[r2SCAN+rVV10] otherwise H-covered Si(001)-2×1, with its top three layers of Ge, reaction Cl* + H* → HCl(g) (recombinative desorption) with one atom from each of two neighbouring top atoms that aren't dimerised (GeH-Cl and GeH-H), 2.36 nm² cell (remark: not checked against measurements): reaction energy to the separated products = 0.50 eV, ΔEr to the adsorbed product state, prior to desorption = 0.35 eV, energy cost of desorbing the gaseous product from the surface = 0.15 eV
[RPBE//r2SCAN+rVV10] amorphous Si3N4 with 4.3 F and 4.3 NH per nm², etch step (*N)2SiF2 + H2O(g) → (*N)SiF2(OH) + *NH (H2O breaking the Si-N back bond; once the site has reacted with 1 HF), at a site where one Si atom starts bonded to F at 1.58, F at 1.58, N at 1.73, N at 1.74 Å, 1.16 nm² cell (remark: not checked against measurements; its edge-sharing tetrahedra may be unusually reactive; one patch of a glass that a learned potential made; one site of one small amorphous model; the surface is metastable, as it has a lower form): reaction energy ΔEr from the isolated reactants to the product = -0.26 eV
[RPBE//rev-vdW-DF2] reaction iPr-amd* + O* → CH3CH(CH2)NC(CH3)NCH(CH3)CH3* + OH* on Co(0001), iPr-amd: N,N'-diisopropylacetamidinate (remark: not checked against measurements): ΔE_rxn (species adsorbed separately) = 0.60 eV
[rev-vdW-DF2] dissociation of adsorbed SiHOC(CH3)(CHC(CH3)(O)) into acac* and SiH* on Ni(111), acac: acetylacetonate (remark: not checked against measurements): ΔE_rxn (species adsorbed separately) = 0.38 eV
[r2SCAN+rVV10//rev-vdW-DF2] reaction SiHCl2(a) → SiCl2(a) + H(a) on δ-Ni2Si(100), Ni termination, b < a < c axis convention (remark: not checked against measurements): ΔE_rxn (species adsorbed separately) = 0.30 eV
[HSE06-D3(BJ)//r2SCAN+rVV10] Si(100)(2×1) saturated with one OH/H pair per dimer (all OH on one side of the row), reaction aniline → NHPh* + H* (by N-H scission, opening one of the surface's Si-Si bonds), 1.18 nm² cell (remark: not checked against measurements): ΔE_rxn (separated reactants → adsorbed products, surface annealed) = -0.82 eV
[RPBE//rev-vdW-DF2] CH2NH2_ad → CHNH2_ad + H_ad on TiSi2(021) (C49 phase, Si termination, axes b > c > a) (remark: not checked against measurements): ΔE_rxn (species adsorbed separately) = 0.61 eV
[RPBE//rev-vdW-DF2] Al(Me-amd)(CH3)2* dissociation into Al(Me-amd)(CH3)* and CH3* on Al/Ir-terminated IrAl(110), Me-amd: N,N'-dimethylacetamidinate (remark: this method puts whole depositions too far uphill): ΔE_rxn (species adsorbed separately) = -0.62 eV
[optB88-vdW//r2SCAN+rVV10] bare Mo(110), reaction HfCp2Cl2 → C10H9Cl2Hf* + H* (by C-H scission; HfCp2Cl2 = dichlorobis(cyclopentadienyl)hafnium), 1.12 nm² cell (remark: not checked against measurements): ΔE_rxn (separated reactants → adsorbed products, surface annealed) = -3.95 eV
[optB88-vdW//rev-vdW-DF2] the reaction RhF6* + Al* → RhF5* + AlF* on Rh(111) (remark: this method puts whole depositions too far uphill): ΔE_rxn (species adsorbed separately) = -3.31 eV
[optB88-vdW//rev-vdW-DF2] CH3C(O)2CHC(CH)O + O → CH3C(O)2CC(CH)O + OH reaction with all species adsorbed on Ru(10-15) (remark: not checked against measurements): ΔE_rxn (species adsorbed separately) = 0.13 eV
[RPBE//rev-vdW-DF2] W(110) surface reaction step WBr5(s) + BH2(s) → WBr4(s) + BH2Br(s), with (s) denoting an adsorbed surface species (remark: this method puts whole depositions too far uphill): ΔE_rxn (species adsorbed separately) = -0.14 eV
[optB88-vdW//rev-vdW-DF2] the reaction CH3C(CH2)OH* → CH3C(CH)OH* + H* on Co/Si-terminated CoSi2(110) (remark: not checked against measurements): ΔE_rxn (species adsorbed separately) = 0.30 eV
[rev-vdW-DF2] the reaction SiH3F* → SiH3* + F* on Si-terminated MnP-type RhSi(011) (axes b < a < c) (remark: not checked against measurements): ΔE_rxn (species adsorbed separately) = -0.96 eV
[r2SCAN+rVV10] Si44N62H26 model of a-SiN:H with 20% hydrogen content, reaction Si-N + NH3 → Si-NH2 + H-N of one molecule with one Si-N bond, at one 1.72 Å bond picked as typical, with the attacked Si bonded to 4 N, and the leaving N to 3 Si at angles of 123° and 147° to the bond (remark: this method missed its lab check on reaction energies; the glass is a bond-switching model; other bonds change too; the attacked bond doesn't fully break): energy of reaction from the separated gas molecule and glass, negative when energetically favored = 2.93 eV
[optB88-vdW//r2SCAN+rVV10] amorphous HfO2 with 6.7 OH/nm², reaction O-H* + Hf(NMe2)4 → O-Hf(NMe2)3* + HNMe2 (Hf(NMe2)4 = tetrakis(dimethylamido)hafnium) at a full inhibitor layer of 2,2,6,6-tetramethyl-3,5-heptanedione (enol) (bound by Hthd + OH* → C11H19O2* + H2O; 1.7 per nm²), 1.19 nm² cell (remark: not checked against measurements; a surface atom is drawn up, over an unknown barrier; one patch of a glass that a learned potential made): adsorbed-product state energy with respect to the isolated reactants = 0.16 eV, overall reaction energy, separated reactants to separated products = 0.11 eV
[ωB97M-V//r2SCAN+rVV10] amorphous SiO2 with 4.1 OH/nm², reaction O-[C3H9Si]* + MoOF4 → O-MoOF3* + [C3H9Si]F at a full inhibitor layer of (dimethylamino)trimethylsilane (bound by SiMe3(NMe2) + H* → SiC3H9* + C2H7N; 2.8 per nm²), 1.45 nm² cell (remark: not checked against measurements; one patch of a glass that a learned potential made; the slab has a lower form): adsorbed-product state energy with respect to the isolated reactants = -0.90 eV
[optB88-vdW//rev-vdW-DF2] elementary step Ni(CO)4* → Ni(CO)3* + CO* on the Ni/Si termination of NiSi(111) in the presence of 5.2 preadsorbed Si atoms/nm², 1.16 nm² cell (remark: this method puts whole depositions too far uphill; the surface itself rearranges; an adsorbed state may be short-lived): ΔE_rxn (species adsorbed separately) = -0.98 eV
[r2SCAN+rVV10//rev-vdW-DF2] Rh(PF3)2* → Rh(PF3)* + PF3* on Al/Rh-terminated RhAl(110) (remark: this method puts whole depositions too far uphill): ΔE_rxn (species adsorbed separately) = -0.02 eV
[optB88-vdW//rev-vdW-DF2] *SiHCl2 → *SiCl2 + *H on t-MoSi2(112) (tetragonal phase, Si-terminated) (remark: not checked against measurements): ΔE_rxn (species adsorbed separately) = -0.18 eV
[HSE06-D3(BJ)//r2SCAN+rVV10] amorphous Al2O3 with 7.2 OH/nm², reaction Mo(CO)6 → Mo(CO)5* + CO at a full inhibitor layer of butylamine (bound by BuNH2 + OH* → C4H10N* + H2O; 3.6 per nm²), 1.11 nm² cell (remark: not checked against measurements; one patch of a glass that a learned potential made; the slab has a lower form): adsorbed-product state energy with respect to the isolated reactants = 0.69 eV
[RPBE//rev-vdW-DF2] surface reaction cyclo[CH(SiI)CHCHCHCH](ads) → cyclo[CH(Si)CHCHCHCH](ads) + I(ads) on CoSi(100) with mixed Co/Si termination (remark: not checked against measurements): ΔE_rxn (species adsorbed separately) = 0.21 eV
[RPBE//r2SCAN+rVV10] NiAl(110) with 1.1 F per nm² on the terrace, etch step *NiF + *F → NiF2(g) (the Ni is an adatom, and takes F from the terrace), 0.92 nm² cell (remark: not checked against measurements): reaction energy with the products still adsorbed = 0.12 eV, reaction energy to the adsorbed product in its lowest form found = -0.07 eV
[r2SCAN+rVV10//rev-vdW-DF2] elementary step (CH3)3CN* → CH3C(CH2)(CH3)N* + H* on β-Mo2N(001) (Mo/N termination) (remark: not checked against measurements): ΔE_rxn (species adsorbed separately) = -0.05 eV